{"formula": "Sr₅CaAg₆", "sg": "No. 71", "xc": "r2SCAN meta-GGA", "plasma energy [eV]": 5.06, "√⟨v_F²⟩ [×10⁵ m/s]": 6.02, "ρλ [×10⁻¹⁶ Ω m²]": 12.5, "ħω_p,min [eV]": 4.92, "Drude plasma energy (maximum over directions) [eV]": 5.19, "ρλ along the most favorable axis [×10⁻¹⁶ Ω m²]": 11.9}
{"formula": "ZrFe₄Sn", "sg": "No. 216", "xc": "r2SCAN meta-GGA", "plasma energy [eV]": 2.33, "√⟨v_F²⟩ [×10⁵ m/s]": 1.89, "ρλ [×10⁻¹⁶ Ω m²]": 20.0, "current spin polarisation P [%]": 17}
{"formula": "Au₆Zn₂Ge", "sg": "No. 12", "xc": "r2SCAN meta-GGA", "plasma energy [eV]": 6.36, "√⟨v_F²⟩ [×10⁵ m/s]": 9.88, "ρλ [×10⁻¹⁶ Ω m²]": 12.6, "ħω_p,min [eV]": 5.90, "Drude plasma energy (maximum over directions) [eV]": 6.77, "ρλ along the most favorable axis [×10⁻¹⁶ Ω m²]": 11.9}
{"formula": "Ti₂MnPdPt₂Al₂", "sg": "No. 115", "xc": "r2SCAN meta-GGA", "plasma energy [eV]": 2.81, "√⟨v_F²⟩ [×10⁵ m/s]": 2.89, "ρλ [×10⁻¹⁶ Ω m²]": 19.3, "ħω_p,min [eV]": 2.75, "Drude plasma energy (maximum over directions) [eV]": 2.91, "ρλ along the most favorable axis [×10⁻¹⁶ Ω m²]": 18.0}
{"formula": "Y₃ScMg₁₂", "sg": "No. 123", "xc": "r2SCAN meta-GGA", "plasma energy [eV]": 4.36, "√⟨v_F²⟩ [×10⁵ m/s]": 4.63, "ρλ [×10⁻¹⁶ Ω m²]": 13.5, "ħω_p,min [eV]": 4.35, "Drude plasma energy (maximum over directions) [eV]": 4.39, "ρλ along the most favorable axis [×10⁻¹⁶ Ω m²]": 13.2}
{"formula": "Pt₂ZnAl", "sg": "No. 139", "xc": "r2SCAN meta-GGA", "plasma energy [eV]": 7.45, "√⟨v_F²⟩ [×10⁵ m/s]": 12.1, "ρλ [×10⁻¹⁶ Ω m²]": 11.3, "ħω_p,min [eV]": 6.10, "Drude plasma energy (maximum over directions) [eV]": 9.60, "ρλ along the most favorable axis [×10⁻¹⁶ Ω m²]": 6.79}
{"formula": "Zr₃NbCu₂", "sg": "No. 123", "xc": "r2SCAN meta-GGA", "plasma energy [eV]": 3.89, "√⟨v_F²⟩ [×10⁵ m/s]": 3.24, "ρλ [×10⁻¹⁶ Ω m²]": 11.5, "ħω_p,min [eV]": 2.24, "Drude plasma energy (maximum over directions) [eV]": 4.49, "ρλ along the most favorable axis [×10⁻¹⁶ Ω m²]": 8.56}
{"formula": "Ba₂MgPt₃Ga₄", "sg": "No. 115", "xc": "r2SCAN meta-GGA", "plasma energy [eV]": 3.89, "√⟨v_F²⟩ [×10⁵ m/s]": 4.52, "ρλ [×10⁻¹⁶ Ω m²]": 15.3, "ħω_p,min [eV]": 2.91, "Drude plasma energy (maximum over directions) [eV]": 4.30, "ρλ along the most favorable axis [×10⁻¹⁶ Ω m²]": 12.5}
{"formula": "Bi₃Sb", "sg": "No. 25", "xc": "r2SCAN+rVV10", "plasma energy [eV]": 2.12, "√⟨v_F²⟩ [×10⁵ m/s]": 8.59, "ρλ [×10⁻¹⁶ Ω m²]": 107, "ħω_p,min [eV]": 1.04, "Drude plasma energy (maximum over directions) [eV]": 3.32, "ρλ along the most favorable axis [×10⁻¹⁶ Ω m²]": 49.8}
{"formula": "Co₃GaGe₂", "sg": "No. 191", "xc": "r2SCAN meta-GGA", "plasma energy [eV]": 3.19, "√⟨v_F²⟩ [×10⁵ m/s]": 3.96, "ρλ [×10⁻¹⁶ Ω m²]": 21.3, "ħω_p,min [eV]": 2.10, "Drude plasma energy (maximum over directions) [eV]": 4.66, "ρλ along the most favorable axis [×10⁻¹⁶ Ω m²]": 11.0}
{"formula": "Ba₂Nb₅O₉", "sg": "No. 123", "xc": "r2SCAN meta-GGA", "plasma energy [eV]": 3.05, "√⟨v_F²⟩ [×10⁵ m/s]": 5.75, "ρλ [×10⁻¹⁶ Ω m²]": 30.5, "ħω_p,min [eV]": 1.18, "Drude plasma energy (maximum over directions) [eV]": 3.65, "ρλ along the most favorable axis [×10⁻¹⁶ Ω m²]": 21.6}
{"formula": "Ta3Rh4In", "sg": "Pmma", "xc": "r2SCAN meta-GGA", "plasma energy [eV]": 2.87, "√⟨v_F²⟩ [×10⁵ m/s]": 2.83, "ρλ [×10⁻¹⁶ Ω m²]": 18.3, "ħω_p,min [eV]": 2.39, "Drude plasma energy (maximum over directions) [eV]": 3.15, "ρλ along the most favorable axis [×10⁻¹⁶ Ω m²]": 15.6}
{"formula": "Bi₂AuSe₂", "sg": "No. 11", "xc": "r2SCAN+rVV10", "plasma energy [eV]": 2.23, "√⟨v_F²⟩ [×10⁵ m/s]": 5.16, "ρλ [×10⁻¹⁶ Ω m²]": 55.4, "ħω_p,min [eV]": 1.29, "Drude plasma energy (maximum over directions) [eV]": 3.36, "ρλ along the most favorable axis [×10⁻¹⁶ Ω m²]": 25.1}
{"formula": "Zn2Sb", "sg": "C2/m", "xc": "r2SCAN meta-GGA", "plasma energy [eV]": 6.74, "√⟨v_F²⟩ [×10⁵ m/s]": 10.4, "ρλ [×10⁻¹⁶ Ω m²]": 12.2, "ħω_p,min [eV]": 4.59, "Drude plasma energy (maximum over directions) [eV]": 9.17, "ρλ along the most favorable axis [×10⁻¹⁶ Ω m²]": 7.25}
{"formula": "ScTeSe", "sg": "No. 63", "xc": "r2SCAN+rVV10", "plasma energy [eV]": 3.42, "√⟨v_F²⟩ [×10⁵ m/s]": 7.52, "ρλ [×10⁻¹⁶ Ω m²]": 34.6, "ħω_p,min [eV]": 1.19, "Drude plasma energy (maximum over directions) [eV]": 5.67, "ρλ along the most favorable axis [×10⁻¹⁶ Ω m²]": 13.8}
{"formula": "La₅Ir₂AuIn₂", "sg": "No. 127", "xc": "r2SCAN meta-GGA", "plasma energy [eV]": 2.45, "√⟨v_F²⟩ [×10⁵ m/s]": 3.23, "ρλ [×10⁻¹⁶ Ω m²]": 30.8, "ħω_p,min [eV]": 1.85, "Drude plasma energy (maximum over directions) [eV]": 3.34, "ρλ along the most favorable axis [×10⁻¹⁶ Ω m²]": 18.8}